DFT results

With r2SCAN+D3(BJ), we obtain for MgTiF6 [Fm-3m] a volume of 14.1 Å³ per atom. Calculations on rhombohedral niobium tantalum vanadium carbide Nb2TaVC4 [R-3m, no. 166] with GGA-PBEsol yield a volume of 10.4 Å³ per atom.